r2SCAN run on V2AlC (P63/mmc), B migration by the interstitial mechanism, at the highest saddle for diffusion in three dimensions, B next to 2 C and 2 V finished: energy ħω of the lower of the two B modes transverse to the diffusion path (frozen lattice) = 119 meV, higher vibrational energy ħω of B perpendicular to the migration path (host atoms fixed) = 141 meV